When gaseous Cl2O⁺ (doublet, cation of: dichlorine monoxide) is calculated with ωB97X-D3(BJ), the zero-point energy is 0.112 eV.
When gaseous BaH2 (name: barium dihydride) is calculated with ωB97X-D3(BJ), the zero-point energy is 0.164 eV.